DFT results

Within r²SCAN with spin–orbit coupling, Fe4Ni7Zn [P-1] is found to have a MAE density of 0.20 MJ/m³, an E_MAE of 0.015 meV per magnetic atom, an anisotropy field Ba of 0.36 T, a magnetic hardness parameter κ of 0.36 and an upper bound on (BH)_max of 298 kJ/m³.

TiPdP [Pnma] was studied in r²SCAN with spin–orbit coupling, where its MAE density equals 0.14 MJ/m³, its E_MAE equals 0.037 meV per magnetic atom, its anisotropy field Ba equals 1.6 T, its magnetic hardness parameter κ equals 1.89 and its upper bound on (BH)_max equals 10 kJ/m³.